DFT results

When a freestanding sheet of AsSeCl (space group P63mc) (number of layers: 1) is calculated with HISS (remark: doubtful), the electron affinity (EA) is 5.27 eV. When neutral V_Te (next to 2 Cd and 2 Zn) in ordered Cd0.75Zn0.25Se0.5Te0.5 (space group Pm) (32-site supercell) is calculated with HSE06, the theoretical largest Eg near the Fermi energy is 1.934 eV and the theoretical E_LUMO − E_HOMO is 1.934 eV.